1. otherwise H-covered Si(110), band of the Ge-H stretch of GeH bonded to three Si (one mode per cell) at the reacting site before the step Cl* + H* → HCl(g) (at two bonded surface atoms (Si-Cl and Ge-H)), 1.3 nm² cell: rev-vdW-DF2 (remark: not checked against measurements) IR intensity per cell from the dynamic dipole normal to the surface 11 km/mol